[r²SCAN] TiIr (Pm-3m), at 12 GPa (remark: doubtful): average Fermi velocity = 3.041 10⁵ m/s